According to r2SCAN, Ho3Mg3CuAu2H3 [P-62m] (remark: 4f moments left out) has a net moment of 0.00 μB per atom.

At the PBE level, BaF4Pd [I4/mcm] shows a net moment of 0.00 μB per atom.

According to r2SCAN, Be4Ni4Y [I4/mmm] has a density of 5.90 g/cm³, a cohesive energy of 4.58 eV/atom and a states at Fermi level of 0.46 per eV per atom.

At the r2SCAN level, FeGe2Pt [P21/m] shows a magnetisation μ0M in r2SCAN of 0.00 T.

According to r²SCAN+rVV10, T-La2CuO4 [I4/mmm] has an energy of formation of -2.91 eV per atom.

At the the Bethe-Salpeter equation (on r²SCAN's bands) level, Br2Cl10Cs2Hg5 [C2/m] (gap: HSE06) shows a binding energy of the lowest singlet exciton by the Bethe-Salpeter equation of 0.594 eV, a height of the first bright exciton above the lowest singlet of 0.000 meV, a total oscillator strength of the first bright exciton of 0.42 per nm³, a best-polarised oscillator strength of the first bright exciton of 1.3 per nm³ and a height of the lowest singlet exciton above the lowest triplet of 445.0 meV.

At the HSE06 level, AgHgIS [P212121] shows a calculated band gap of 2.47 eV.

At the r2SCAN level, BaNa2S4V [P-421c] shows an energy of formation of -1.53 eV per atom.